Cr<sub>4</sub>FeNb<sub>5</sub> (space group P4/mmm, No. 123), (101) face, 6.0 Å thick | optB88-vdW (remark: doubtful: it includes the strain energy of another functional's geometry) | surface energy: 3.01 J/m2
CaInMg (space group Pnma, No. 62), (100) face, 7.7 Å thick | PET-OMat-S (machine-learned potential) | surface energy: 0.68 J/m2
In<sub>4</sub>PdZn (space group P4/mmm, No. 123), (101) face, 11.1 Å thick | PET-OMat-S (machine-learned potential) | surface energy: 0.47 J/m2
Hg<sub>3</sub>MgSeTe<sub>3</sub> (space group R3m, No. 160), (11-20) face, 4.5 Å thick | WC (remark: doubtful: it includes the strain energy of another functional's geometry) | surface energy: 0.23 J/m2